First-principles data

V9W4As (space group P63/mmc) / DFT (PBE) / volume 15.5 Å³ per atom
rhombohedral Ba4TlCdSn2 (space group R-3m), in the unit cell of Ba4HgCdSn2 / SevenNet-0 (machine-learned potential) (remark: without LO-TO splitting) / top optical phonon 60 cm⁻¹
cubic CoCr2O4 (space group F-43m), -2.25% (111) biaxial strain, out-of-plane dimension fixed / r2SCAN meta-GGA / largest spin moment on one atom 2.877 μB / energy relative to the unstrained cell 17.07 meV/atom / mean in-plane stress, positive in tension -11.82 GPa
trigonal TaSiC2 (space group P3m1) / DFT (PBEsol) / density of states within about 0.2 eV of the Fermi level 0.282 states/eV per atom
trigonal Cd2HgZnS4 (space group P3m1) / r²SCAN+rVV10 / hole mass (harmonic mean over directions) 0.337 m_e
fluorite-type CoSi2 (space group Fm-3m), +1% uniaxial strain along [111], other dimensions held / DFT (PBE) / lowest optical phonon at the zone centre (negative if imaginary) 314.7 cm⁻¹
tetragonal Co2Rh (space group I4/mcm), in the unit cell of Co2Cu / DFT (PBEsol) / density of states within about 0.2 eV of the Fermi level 1.174 states/eV per atom / spin polarisation near the Fermi level -20.54 % / largest spin moment on one atom 1.595 μB
tetragonal Sr2NbZrO6 (space group P4/mmm) / LAK (remark: doubtful: it includes the strain energy of another functional's geometry) / energy of formation -3.36 eV per atom